Task: estimate the r2SCAN+rVV10 result for Cu2HgSe2 [P-4m2, tetragonal].
Answer: E_form -0.1 eV/atom

Task: estimate the r2SCAN+rVV10 result for cubic cesium tin triiodide.
Answer: calculated density 4.51 g/cm^3, decomposition energy (negative if stable) 27 meV per atom and cohesive energy 2.76 eV/atom

Task: estimate the r2SCAN+D4 result for hexagonal GST-225.
Answer: computed VBM–CBM gap 0.3 eV
In the lab, it shows an optical gap of 0.5 eV (hexagonal).

Task: estimate the HSE result for Ga(H2PO2)3 [R-3, rhombohedral].
Answer: computed VBM–CBM gap 7.0 eV

Task: estimate the G₀W₀@r2SCAN (with r2SCAN's spin-orbit coupling added) result for RaGa2Te4 [I422, tetragonal].
Answer: computed min. direct gap (G0W0, incl. SOC) 1.99 eV and computed direct QP gap minus fundamental QP gap (G_0W_0, SOC included) 0.64 eV

Task: estimate the optB86b-vdW result for SiI2 (silicon diiodide) [Pnma, orthorhombic].
Answer: E_form -0.3 eV/atom

Task: estimate the r²SCAN result for NaNO2 (sodium nitrite) [Imm2, orthorhombic].
Answer: hydrostatic piezoelectric coefficient dh 1.9 pC/N, lowest eigenvalue of the piezoelectric strain tensor d_3jk (field along polar axis 3) -0.8 pC/N, largest shear component of the piezoelectric tensor dij 21.9 pC/N and highest piezoelectric coupling k² for thickness-shear vibration 6.5 %

Task: estimate the r2SCAN with independent particles and r2SCAN's gap result for chalcopyrite cadmium germanium diphosphide [I-42d, tetragonal].
Answer: high-frequency dielectric constant ε∞ in the independent-particle approximation 11.06 and polarization anisotropy of the absorption onset 0.22 eV
Measurements on it find an electronic permittivity of 9.85 (chalcopyrite).

Q: What does r2SCAN, of the electrons alone, at long wavelengths give for Na5H(OH)4 [C2, monoclinic]?
A: The index of refraction (n) is 1.544 and the Δn is 0.018.

Task: estimate the r²SCAN result for Ba2BiSb2 [Immm].
Answer: E_form -1.0 eV/atom

Q: What does r2SCAN+rVV10 give for Nb2Pd5Te5 [C2]?
A: The total magnetic moment per atom is 0.0 μB per atom.

Task: estimate the r²SCAN result for LiPt2Be [Fm-3m, cubic].
Answer: phonon-limited resistivity at 300 K along the most conductive direction (r2SCAN) 2.69 uOhm cm, maximum-to-minimum directional resistivity ratio from the r²SCAN functional 1, ρph(77 K) from Ziman's resistivity formula 0.39 uOhm cm, temperature coefficient of the phonon-limited resistivity at 300 K in r2SCAN 0.397 % per K, τ_Drude (300 K, r2SCAN) 30.0 fs and Drude plasma frequency calculated with r2SCAN 7.79 eV

Q: What does r2SCAN+rVV10 give for LiAuTe [F-43m, cubic]?
A: The calculated density is 8.36 g/cm^3, the cohesive energy is 3.23 eV/atom and the electronic DOS g(EF) is 0.007 per eV per atom.

Q: What does r²SCAN give for ScTeCl [Pmmn]?
A: The me* is 1.30 m_e.

Task: estimate the r2SCAN with spin-orbit coupling result for chalcopyrite ZnSiAs2 [I-42d].
Answer: r2SCAN spin splitting at the conduction band minimum 0.000 meV, Rashba coupling strength αR at the bottom of the conduction band in r2SCAN 0.04 eV Å and valley splitting at the valence band maximum (r2SCAN) 0.000 meV

Task: estimate the r2SCAN+rVV10 result for SrS7O22 [P1].
Answer: E_form -1.4 eV/atom

Q: What does r2SCAN+D4 give for ScTeI [P2_1/m, monoclinic]?
A: The me* is 1.27 m_e.

Task: estimate the GGA-PBEsol result for LiCu3S8 [R-3, rhombohedral].
Answer: E_form -0.3 eV/atom

Task: estimate the at 0 K, r2SCAN+rVV10 result for rhombohedral perovskite caesium germanium bromide.
Answer: max. clamped EO coefficient rij 46.85 pm/V, clamped (n³r)_max 533.7 pm/V and highest ratio of constant-strain n³r to relative permittivity along the field 37.80 pm/V

Q: What does HSE give for WSi2P4 [P6_3/mmc, hexagonal]?
A: The computed VBM–CBM gap is 1.1 eV.

Q: What does r²SCAN give for SrSnN2 [I-42d, tetragonal]?
A: The me* is 0.27 m_e.

Task: estimate the r²SCAN result for B2SO6 [I-42d, tetragonal].
Answer: volume 10 A^3/atom

Task: estimate the r²SCAN result for Ru2InGa3 [C2, monoclinic].
Answer: E_form -0.3 eV/atom

Q: What does HSE06 (with r2SCAN's spin-orbit coupling added) give for Ba7Be2O6Te3 [R-3m, rhombohedral] (gap: HSE06, wavelength: 589, thickness: 500)?
A: The computed band gap in the presence of spin-orbit coupling is 3.18 eV and the computed offset of the smallest direct gap above the band gap in the presence of spin-orbit interaction is 0.18 eV.